{"compound": "the reaction cyclo[CH(SiH3)CHCHCHCH]* → cyclo[CH(SiH2)CHCHCHCH]* + H* on Si-terminated NiSi2(111)", "method": "harmonic transition-state theory on rev-vdW-DF2", "remark": "this method missed its lab check on barriers", "log10 k_fwd (s⁻¹) at 200 °C": -2.7, "log10 k_fwd (s⁻¹) at 300 °C": -0.1, "log10 k_fwd (s⁻¹) at 400 °C": 1.7, "log10 of the backward rate constant in site⁻¹ s⁻¹ at 300 °C and unit coverages": -3.5, "log10 of the reaction probability per incident gas molecule at 300 °C": -7.3}
{"compound": "amorphous In-Ga-Zn oxide (In:Ga:Zn = 5:1:3)", "system": "O atom (neighbours Ga at 1.82 Å (which has 4 O), In at 2.18 Å (6 O), In at 2.21 Å (6 O); 2.76 Å from the defect) at an O vacancy (charge 0; the missing O was bonded to 2 In and 1 Zn; nearest metals In at 1.4 Å, In at 2.1 Å, Zn at 2.2 Å, In at 3.2 Å and Zn at 3.3 Å), 1 eV broadening, energy scale calibrated to ZnO's measured peak", "method": "LAK with a full core hole on r2SCAN geometries", "remark": "such values missed their lab check; a learned potential made the glass", "leading-edge position of the O K-edge XAS at σ_abs = 0.25 Mb [eV]": 532.13, "center of gravity of the O K-edge absorption from 528 to 548 eV [eV]": 538.02, "1st peak energy in O K-XANES (of 2 peaks) [eV]": 534.0, "O K-edge XAS peak position (peak 2 of 2) [eV]": 539.3}
{"compound": "C_i at the Σ5 (310)[001] STGB of CsCl-type RuAl", "system": "solute at its minimum-energy site, area per solute 0.84 nm²", "method": "r2SCAN", "nearest Ru neighbor distance of the C solute [Å]": 1.96, "nearest Al neighbor distance of the C solute [Å]": 2.44, "Bader charge on the C solute atom [e]": -0.85, "Voronoi polyhedral volume of the C solute atom [Å^3]": 10.3}
{"compound": "S-loss channel forming MoCl₂⁻ in DEA to gaseous MoSCl₂", "method": "PBE0-D3(BJ)//ωB97X-D3(BJ)", "remark": "not checked against measurements", "thermochemical reaction threshold ΔE(0 K) [eV]": 2.14}
{"compound": "thermal ALD of TaSi2 on Si-terminated TaSi2(10-12) from TaCp(CO)4, then SiCl4, then H2", "system": "doses: 10 Pa for 2 s then 100 Pa for 10 s then 100 Pa for 10 s, with 5 s purges", "method": "a mean-field microkinetic model on rev-vdW-DF2 (worse than guessing on published processes)", "remark": "this model missed its lab check; the model has no sink for the precursor's carbon, so any that stays limits growth; saturation is unsure, as dense layers rebuild the surface; no growth of TaSi2, with solid TaC favoured; that may be false, as this functional puts deposition too far uphill", "net Si loading per cycle at T = 200 °C [atoms/nm²]": 0.00, "net Ta loading per cycle at T = 200 °C [atoms/nm²]": 0.00}
{"compound": "a-InZnO (In:Zn = 1:5)", "system": "O atom (bonded to 4 Zn; 3.17 Å from the defect) at an O vacancy holding one H (charge -1; as H on metal; the missing O was bonded to 4 Zn; nearest metals Zn at 1.8 Å, Zn at 1.9 Å, Zn at 2.1 Å, Zn at 2.7 Å and Zn at 3.1 Å)", "method": "HSE06 on r2SCAN geometries", "remark": "such values missed their lab check; a learned potential made the glass; it may ionize in a larger cell; metals trap two of the electrons, and in HSE06 such forms are almost never as stable as charge +1; the sign means little, as η is near 1", "¹⁷O quadrupole coupling C_Q (eQV_zz/h) [MHz]": 2.02}
{"compound": "NH₂/NH-terminated amorphous Si₃N₄ (4.3 NH₂/nm², 4.3 NH/nm²)", "system": "reaction [C2H3O2]* + WCl5 → Cl* + [C2H3O2]WCl4 at a full inhibitor layer of acetic acid (bound by AcOH + NH2* → C2H3O2* + NH3; 4.3 per nm²), less one molecule per cell,, 1.16 nm² supercell, gas pressure 10 Pa", "method": "transition-state theory on HSE06-D3(BJ)//r2SCAN+rVV10", "remark": "not checked against measurements; its edge-sharing tetrahedra may be unusually reactive; one patch of a glass that a learned potential made; the slab has a lower form; with estimated vibrations", "log10 of the net turnover frequency in s⁻¹ at 250 °C, neglecting competing reactions": -8.8, "log10 of the net turnover frequency in s⁻¹ at 400 °C, neglecting competing reactions": -7.1, "log10 of the net turnover frequency in s⁻¹ at 550 °C, neglecting competing reactions": -5.9}
{"compound": "polar orthorhombic (Pca21) HfO₂ with Ti on 6.25% of the cation sites", "system": "(111) film, +2% biaxial strain, Hf₃₀Ti₂O₆₄ SQS cell, homogeneous polarization switching via Pbcm with O crossing the cation planes", "method": "r2SCAN+rVV10", "volume per cation site (TS) [Å^3]": 33.00, "calculated E_g (at the transition state) [eV]": 3.39}
{"compound": "gas-phase reaction Te(CF3)2 → Te(CF3) + CF3", "method": "CCSD(T)//PBE0-D3(BJ)", "remark": "spin-orbit coupling is treated only roughly", "bond dissociation enthalpy (BDE) at 298 K [kJ mol⁻¹]": 210.6}
{"compound": "solid Ga2(dmae)2Cl4", "system": "molecular crystal, space group P21/c, 2 formula units per primitive cell", "method": "PBE0-D4//rev-vdW-DF2", "remark": "the same calculation in rev-vdW-DF2 missed its lab check on differences between like compounds; melting and decomposition are ignored; this method overstates metal-organics' vapor pressures, on average over tenfold", "log10(p_vap/Pa) at 25 °C": -7.0, "log10(p_vap/Pa) at 175 °C": 0.8, "log10(p_vap/Pa) at 225 °C": 2.4, "log10(p_vap/Pa) at 275 °C": 3.6, "sublimation temperature T_sub at a vapour pressure of 1 mmHg [K]": 489}
{"compound": "Ir/Cu(110) (single adatom)", "method": "transition-state theory on PBEsol with r2SCAN+rVV10's prefactor", "remark": "the same calculation in r2SCAN+rVV10 missed its lab check on barriers; the adatom is metastable, as it's lower once it enters or rearranges the surface", "hopping rate per path in the easiest direction at 25 °C [s⁻¹]": 1800, "hopping rate per path in the easiest direction at 100 °C [s⁻¹]": 120000, "hopping rate per path in the easiest direction at 250 °C [s⁻¹]": 1.4e+07, "hopping rate per path in the easiest direction at 400 °C [s⁻¹]": 2e+08}
{"compound": "extra O atom at an interstitial site near the amorphous SiO₂/amorphous InGaZnO₄ interface", "system": "InGaZnO₄ (amorphous), 6.2 Å in from interface 2, first coordination shell 1 In + 1 O + 1 Zn at defect charge +2 vs. 2 Ga + 1 In + 1 Zn at -2", "method": "HISS", "remark": "one site in one model; the defect moves or rebonds away from this site; not converged with the cell's size; an unsure charge correction; the same calculation in HSE06 missed its lab check", "effective correlation energy U (negative for negative-U behavior), charge state +1 [eV]": -0.45}
{"compound": "otherwise H-covered InN(0001)", "system": "reaction Al(CH3)3(g) + NH2* → NH(Al(CH3)2)* + CH4(g) (exchange with a surface group; the two bonds swap partners) at a surface In atom, H on three top atoms in four, a neighbouring In bears H, 1.30 nm² cell", "method": "rev-vdW-DF2//r2SCAN+rVV10", "remark": "not checked against measurements; other bonds change too; the surface rearranged as it relaxed", "energy of the separated products relative to the separated reactants [eV]": -1.11, "pre-desorption reaction energy, from separated reactants to adsorbed products [eV]": -1.20, "energy needed to release the adsorbed product into the gas phase [eV]": 0.09}
{"compound": "monoclinic HfO₂", "space_group": "P2₁/c", "system": "fluorine interstitial defect (Fᵢ), charge -1, atom: Hf with 7 O at 2.05 to 2.29 Å and 1 F at 2.14 Å, 2.1 Å from the defect", "method": "r2SCAN", "Hf Bader charge q (ground state) [e]": 2.67, "Hf Bader charge variation ΔQ with respect to the perfect lattice [e]": 0.02}
{"compound": "amorphous InGaZnO₄ generated with a cooling rate of 3 K/ps", "system": "In atom (bonded to 6 O; 3.94 Å from the defect) at an O vacancy holding one H (charge +1; as H on metal; the missing O was bonded to 1 Ga and 2 Zn; nearest metals Ga at 1.5 Å, Zn at 2.0 Å, Zn at 2.6 Å, Ga at 2.9 Å and Ga at 2.9 Å)", "method": "r2SCAN", "remark": "such values missed their lab check, which had only other elements; a learned potential made the glass; includes a lasting rearrangement of the glass", "indium-115 quadrupolar coupling C_Q [MHz]": -254, "electric field gradient asymmetry parameter": 0.38}
{"compound": "the gas-phase ion-pair formation e⁻ + SnCl2(OH)2 → SnCl(OH)2⁺ + Cl⁻ + e⁻", "method": "PBE0-D3(BJ)//ωB97X-D3(BJ)", "remark": "not checked against measurements", "thermochemical reaction threshold ΔE(0 K) [eV]": 8.37}
{"compound": "reaction Ru(acac)(CO)* → Ru(acac)* + CO* on Ru(0001)", "system": "acac: acetylacetonate", "method": "harmonic transition-state theory on optB88-vdW//rev-vdW-DF2", "remark": "the same calculation in rev-vdW-DF2 missed its lab check on barriers", "log10 k_fwd (s⁻¹) at 200 °C": 9.5, "log10 k_fwd (s⁻¹) at 300 °C": 9.9, "log10 k_fwd (s⁻¹) at 400 °C": 10.2, "log10 of the backward rate constant in site⁻¹ s⁻¹ at 300 °C and unit coverages": 10.3}
{"compound": "H-free amorphous silicon oxycarbide with 9 at.% C (Si₄₂C₁₀O₆₄ model)", "system": "reaction Si-O + HCl → Si-Cl + H-O of one molecule with one Si-O bond, for one representative 1.67 Å Si–O bond, attacked Si coordinated by 3 O and 1 C, leaving O by 2 Si, Si–O–Si angle 131°", "method": "transition-state theory on r2SCAN+rVV10", "remark": "not checked against measurements; the glass is a bond-switching model; no tunnelling or back reaction", "decadic logarithm of the kinetic prefactor in s⁻¹ with the zero-point vibrational term at 25 °C": 10.9, "common logarithm of the rate constant in s⁻¹ at T = 400 °C, given a molecule neighboring the bond": -4.9, "log10 of the rate in s⁻¹, normalized per bond, at the equilibrium gas loading for 1 bar and 400 °C": -7.9, "decadic logarithm of the kinetic prefactor in s⁻¹ with the zero-point vibrational term at 400 °C": 11.1, "common logarithm of the rate constant in s⁻¹ at T = 900 °C, given a molecule neighboring the bond": 2.0, "log10 of the rate in s⁻¹, normalized per bond, at the equilibrium gas loading for 1 bar and 900 °C": -2.5}
{"compound": "Si(NH₂)₃–NHSi(CH₃)₃ + H₃O⁺(aq) (Si–N acid hydrolysis, SiCN cluster model)", "system": "3 additional explicit H₂O, etchant at 1 mol L⁻¹, associative reaction path", "method": "LC-ωPBE-D3(BJ)/SMD//B3LYP-D4", "remark": "this method missed its lab check; in ωB97M-V/SMD it lies below a neighboring minimum, so is no barrier from that side", "relative Gibbs energy of TS4 (hydrogen transfer, 25 °C, separated reactants taken as zero) [kJ mol⁻¹]": -51.9}
{"compound": "gaseous SiMeI3", "system": "name: triiodo(methyl)silane", "method": "r2SCAN-D4//ωB97X-D3(BJ)", "remark": "not checked against measurements", "IP_vert [eV]": 8.77, "adiabatic ionization energy (rearranged cation) [eV]": 8.83, "vertical first electron affinity [eV]": 0.32, "AEA [eV]": 1.50, "VDE of the anion [eV]": 2.47}
{"compound": "α-cristobalite SiO2(101) with 4.9 F per nm², after replacing 2.5 O per nm² by 2 F each", "system": "removal of one surface atom as SiF4(g), 1.63 nm² cell", "method": "rev-vdW-DF2//r2SCAN+rVV10", "remark": "not checked against measurements; an upper bound", "E_removal (easiest site found, any ligands from the surface) [eV]": 5.79}
{"compound": "clean GaN(101̄0) surface", "system": "etch step Br2(g) → Br (on 1 Ga) + Br (on 1 N) (Br2 breaking its Br-Br bond), 0.99 nm² supercell", "method": "rev-vdW-DF2//r2SCAN+rVV10", "remark": "not checked against measurements; a lower path may exist", "barrier height ΔE‡ above the adsorbed pre-reaction complex [eV]": 0.08, "energy of the transition state with respect to the infinitely separated reactants [eV]": -1.21, "backward barrier [eV]": 0.67}
{"compound": "Al-doped 3C-SiC (F-43m) with 3.7% of the Si sites substituted (1.8×10²¹ cm⁻³)", "system": "periodic neutral impurities, r2SCAN lattice of the undoped host, spin-orbit coupling neglected", "method": "TASK on r2SCAN geometries", "remark": "not checked against measurements", "Fermi-surface band velocity as a fraction of the undoped band's, corrected for folding by the dopant superlattice": 0.91, "spectral weight of the unfolded band at the Fermi surface [%]": 86, "Al character of the band at the Fermi surface [%]": 3.3, "projection of the pristine host band onto the atom the dopant replaces, at the Fermi surface [%]": 1.0}
{"compound": "non-crystalline SiCN hydrogenated to 39 at.% H (cell formula Si₃₆N₂₂C₂₈H₅₄)", "system": "reaction Si-CH3 + HF → Si-F + CH4 of one molecule with one Si-CH3 bond, pre-reaction complex at one representative 1.86 Å Si–C bond, attacked Si coordinated by 3 N and 1 C, leaving C by 3 H and 1 Si at 109°, 112° and 113° to that bond", "method": "r2SCAN+rVV10", "remark": "the glass is a bond-switching model", "leaving-group distance d(Si–C_lg) at the attacked Si [Å]": 1.86, "Si···F separation of the attacked centre and the guest molecule's F [Å]": 3.61, "distance between the F of the molecule and the transferred H [Å]": 0.99, "interatomic distance between the departing C and the migrating H [Å]": 3.62}
{"compound": "MnP-type NiSi(010) / 4 atomic planes of bcc Ta(110) / bcc W(110) junction", "system": "stack listed bottom to top, 3:11:12 surface unit cells, maximum strain 0.9%, twist between close-packed rows of successive crystals 7° then 29°", "method": "PBEsol", "remark": "the same calculation in r2SCAN missed its lab check; an idealized interface; a lower structure may exist", "work of adhesion (between the lower NiSi and the Ta) [J/m²]": 4.31, "adhesion energy between the tantalum layer and the upper tungsten [J m⁻²]": 5.16}
{"compound": "2H-MoS₂", "space_group": "P6₃/mmc", "system": "hydrogen-chlorine pair (Hᵢ–Cl_S), 2H polytype, at the measured lattice, charge 0, atom: Cl with 2 Mo at 2.53 Å and 6 S at 2.85 to 3.26 Å, part of the defect", "method": "r2SCAN", "Cl Bader charge q (ground state) [e]": -0.48}
{"compound": "near-interface Ge dangling bond (back bonds: 2 Ge, 1 O) in GeO₂ on Ge(001)", "system": "0.9 Å into the Ge from interface 1, total charge 0, reaction: Ge• + H2O → Ge-OH + H", "method": "RPBE", "remark": "one path at one site in one model; the released atom ends up bonded, not free; an end point may not be fully relaxed; more than one step, with one saddle converged; not checked against measurements", "E_TS relative to neutral DB + H₂O(g) [eV]": 2.29}
{"compound": "bare (110) face of tungsten", "system": "reaction Ru(EtCp)2 → Ru(EtCp)* + EtCp* (Ru(EtCp)2 = bis(ethylcyclopentadienyl)ruthenium) at a full inhibitor layer of pyridine (bound by pyridine → C5H4N* + ½ H2; 4.7 per nm²), less one molecule per cell,, 1.48 nm² surface unit cell", "method": "rev-vdW-DF2//r2SCAN+rVV10", "remark": "not checked against measurements; a spectator ligand has slipped on or left its metal; from a constrained structure, not a true saddle; the inhibitors move aside, over an unknown barrier; the true top may be higher", "energy of the transition state with respect to the separated reactants [eV]": 1.88, "barrier height measured from the adsorbed state [eV]": 2.97, "transition-state destabilization by the inhibitor (positive if raised), inhibited minus uninhibited surface at their respective best sites [eV]": 4.77}
{"compound": "gas-phase reaction Ni(tmeda)Cl2 → NiCl2 + tmeda", "system": "tmeda: tetramethylethylenediamine", "method": "a collision-limit estimate on PBE0-D3(BJ) with Lindemann falloff", "remark": "not checked against measurements", "log10(k_max / s⁻¹) at 300 °C in 100 Pa N₂, with k_max an upper bound on the rate constant": -1.5}
{"compound": "amorphous In2O3", "system": "O atom (bonded to 3 In at 2.10 to 2.19 Å), defect-free, quenched sample 2", "method": "r2SCAN with semicore states", "remark": "such values missed their lab check; a learned potential made the glass", "¹⁷O quadrupole coupling C_Q (eQV_zz/h) [MHz]": 4.01}
{"compound": "reaction NiCl2(g) + H2(g) → Ni(s) + 2 HCl(g)", "method": "ωB97M(2) with measured sublimation enthalpies", "remark": "the same calculation in ωB97M-V missed its lab check", "reaction enthalpy at 298 K [eV]": -1.04}
{"compound": "Pca2_1 HfO₂:Mo with 12.5% Mo and 6.25% charge-compensating vacancies, both on the cation sublattice", "system": "cell relaxed to zero stress, single Hf₂₆Mo₄O₆₄ SQS, lowest-energy polarization inversion path found with no imposed uniformity, 32 f.u.", "method": "PBEsol", "remark": "not checked against measurements; the path passes a structure below both polar states; the saddle is unconfirmed", "polarization switching barrier [meV per formula unit]": 22.7}